Computed values

Calculations on the first transition state in the aqueous cleavage of the Hf-N bond of Hf(OH)3-NHHf(OH)3 (a cluster model of the oxidised surface of a nitride of Hf) by H2O2 (keeping its O-O bond) (3 further explicit waters, etchant at 1 mol/L, a path on which the metal first binds the new group; at this point: Hf-O forms and H transfer) with ωB97M-V/SMD//B3LYP-D4 yield a bond order (Wiberg) of the Hf–N linkage to the departing fragment of 0.51, an IAO charge on the central Hf atom of 1.80 e, a leaving-nitrogen IAO charge of -0.98 e and a Wiberg bond order of the Hf–O bond being formed of 0.06. With ωB97M-V/SMD//B3LYP-D4, we obtain for the intermediate in the aqueous cleavage of the Hf-N bond of Hf(NH2)3-NHHf(NH2)3 (a cluster model of a nitrogen-rich nitride of Hf) by HF (3 further explicit waters, etchant at 1 mol/L, a path on which the metal first binds the new group; at this point: with the bond whole and a new group other than water on the metal) a bond order (Wiberg) of the Hf–N linkage to the departing fragment of 0.47, an IAO charge on the central Hf atom of 1.54 e and a leaving-nitrogen IAO charge of -0.95 e. Calculations on the transition state in the aqueous cleavage of the Hf-N bond of Hf(OH)3-NH2 (a cluster model of the oxidised surface of a nitride of Hf) by acid hydrolysis with H3O⁺ (3 further explicit waters, etchant at 1 mol/L, hydrolysis; at this point: Hf-N breaks) with ωB97M-V/SMD//B3LYP-D4 yield a bond order (Wiberg) of the Hf–N linkage to the departing fragment of 0.08, an IAO charge on the central Hf atom of 1.78 e and a leaving-nitrogen IAO charge of -0.84 e. With ωB97M-V/SMD//B3LYP-D4, we obtain for the second intermediate in the aqueous cleavage of the Hf-N bond of Hf(OH)3-NHHf(OH)3 (a cluster model of the oxidised surface of a nitride of Hf) by H2O2 (keeping its O-O bond) (3 further explicit waters, etchant at 1 mol/L, a path on which the metal first binds the new group; at this point: with the bond whole and a new group other than water on the metal) a bond order (Wiberg) of the Hf–N linkage to the departing fragment of 0.37, an IAO charge on the central Hf atom of 1.65 e and a leaving-nitrogen IAO charge of -0.98 e. Calculations on the second transition state in the aqueous cleavage of the Hf-N bond of Hf(OH)3-NH2 (a cluster model of the oxidised surface of a nitride of Hf) by H2O2 (keeping its O-O bond) (3 further explicit waters, etchant at 1 mol/L, a path on which the metal first binds the new group; at this point: 2 H transfers) with ωB97M-V/SMD//B3LYP-D4 yield a bond order (Wiberg) of the Hf–N linkage to the departing fragment of 0.33, an IAO charge on the central Hf atom of 1.71 e and a leaving-nitrogen IAO charge of -0.80 e. Calculations on the fourth transition state in the aqueous cleavage of the Hf-N bond of Hf(NH2)3-NHHf(NH2)3 (a cluster model of a nitrogen-rich nitride of Hf) by HF2⁻ (3 further explicit waters, etchant at 1 mol/L, a path on which the metal first binds the new group; at this point: Hf-N breaks) with ωB97M-V/SMD//B3LYP-D4 yield a bond order (Wiberg) of the Hf–N linkage to the departing fragment of 0.08, an IAO charge on the central Hf atom of 1.64 e and a leaving-nitrogen IAO charge of -1.01 e. With ωB97M-V/SMD//B3LYP-D4, we obtain for the first transition state in the aqueous cleavage of the Hf-N bond of Hf(OH)3-NH2 (a cluster model of the oxidised surface of a nitride of Hf) by HF (3 further explicit waters, etchant at 1 mol/L, a path on which the metal first binds the new group; at this point: Hf-F forms) a bond order (Wiberg) of the Hf–N linkage to the departing fragment of 0.35, an IAO charge on the central Hf atom of 1.73 e, a leaving-nitrogen IAO charge of -0.80 e and a Wiberg bond order of the Hf–F bond being formed of 0.12. Calculations on the second intermediate in the aqueous cleavage of the Hf-N bond of Hf(NH2)3-NHHf(NH2)3 (a cluster model of a nitrogen-rich nitride of Hf) by H3PO4 (3 further explicit waters, etchant at 1 mol/L, a path on which the metal first binds the new group; at this point: with the bond whole and a new group other than water on the metal) with ωB97M-V/SMD//B3LYP-D4 yield a bond order (Wiberg) of the Hf–N linkage to the departing fragment of 0.49, an IAO charge on the central Hf atom of 1.54 e and a leaving-nitrogen IAO charge of -0.94 e.